Simulation summary

Within r2SCAN+U, with Yb²⁺ and U = 5 eV, trigonal AlGaYb (P-3m1) (U: 5, valence: 2) is found to have a r2SCAN+U energy of the highest occupied 4f state of -0.9 eV.